With rev-vdW-DF2, we obtain for BBB adsorbed on the (10-12) facet of TaSi2 with Si as the terminating layer (remark: the surface itself rearranges) a shortest B–Si bond length between adsorbate and surface of 2.01 Å, a shortest B–Ta bond length between adsorbate and surface of 2.25 Å and a maximum B-B bond length within the adsorbate of 1.79 Å.

With rev-vdW-DF2, we obtain for Si-terminated PtSi(011) with an adsorbed B atom (axes b < a < c) a shortest B–Si bond length between adsorbate and surface of 1.92 Å and a shortest B–Pt bond length between adsorbate and surface of 2.26 Å.